[r2SCAN] Ag2ZrSeTe2 (Cmc21): density = 6.713 g/cm³, mean distance to the nearest neighbour = 2.697 Å, lattice constant a = 13.65 Å, lattice constant b = 6.887 Å, lattice constant c = 6.748 Å, mean distance from the Zr site to its 4 nearest neighbours = 2.755 Å